- bare Pd(111) surface, surface Pd atom (bonded to 9 Pd, and to O of the adsorbate; level with the adsorbate-free surface's top heavy atom; one of 6 alike) beside reacted O3 (split into O2 (on Pd) and O (on Pd)), coverage 0.95 per nm²: r2SCAN ΔSCF on r2SCAN+rVV10 geometries (remark: other products may be lower) Pd 3d5/2 binding energy (referenced to the Fermi level, calibrated to one measured line) 335.50 eV, Pd 3d5/2 CLS relative to the substrate component 0.41 eV, Pd 3d5/2 core-level shift excluding final-state screening, relative to the same line of the substrate 0.30 eV, core-hole screening contribution to the Pd 3d5/2 BE shift relative to the substrate signal 0.11 eV